## Zr5N2 (C2/c), Cu_i
r2SCAN meta-GGA results
binding energy of an extra copper atom to the host lattice: -1.37 eV
relaxation volume of one Cu interstitial: 14.1 Å^3
net cell magnetic moment change ΔM for one added Cu atom: 0.00 Bohr magnetons

## B2 strontium monotelluride
r2SCAN+rVV10 results
magnetic moment: 0.00 Bohr magnetons per atom

## Ba3SrTi4O12 (I4mm)
r2SCAN+rVV10 results
theoretical electronic band gap: 2.24 eV

## LiSr2ReN4 (P21/m)
r2SCAN+rVV10 results
modulus of elasticity in shear: 47 GPa
modulus of elasticity: 120 GPa

## Cu2InGaO4 (P-3m1), (11-20) surface
r2SCAN meta-GGA results
ΔE_ads of undissociated NH3 at the r²SCAN level: -1.25 eV

## Li3MgPd2 (Pmm2)
r2SCAN+rVV10 results
formation energy per atom: -0.36 eV atom⁻¹

## Zn4OS3 (P-43m)
r2SCAN+rVV10 results
mass density: 4.51 g/cm³
E_compound − E_competing phases: 77 meV per atom
E_coh: 3.40 eV atom⁻¹

## wolframite-type magnesium wolframate
r2SCAN+rVV10 results
ε_STH − ε_VBM: 1.93 eV
STH binding energy: 0.687 eV

## Ni5Si (Cmmm), (001) surface
r2SCAN meta-GGA results
specific surface energy: 2.47 J/m2

## Mg2HgTe3 (Cmc21), (100) surface
r2SCAN+rVV10 results
ionization potential (semilocal DFT): 5.80 eV
CBM depth below vacuum (semi-local functional): 3.95 eV

## Nb3Ge (triniobium germanide) (P4_2/n), (110) surface
r2SCAN+rVV10 results
specific surface energy: 2.18 J/m2

## In5P3Te3 (Pmm2)
the study of doping limits (r2SCAN, against HSE06's band edges) results
upper limit of the Fermi level under n-type doping, measured down from the CBM: -0.35 eV
p-type pinning level E_pin − E_VBM: -0.39 eV

## LaZr5N4 (C2/m)
r2SCAN meta-GGA results
average volume per atom: 15.9 Å^3/atom

## Y3Ag4Al4 (Immm), (411) surface
r2SCAN meta-GGA results
specific surface energy: 1.20 J/m2

## Y4SbTe3 (Cmmm)
r2SCAN meta-GGA results
formation energy per atom: -1.52 eV atom⁻¹

## Mn7GaN2 (Fm-3m)
r2SCAN meta-GGA results
incompressibility: 126 GPa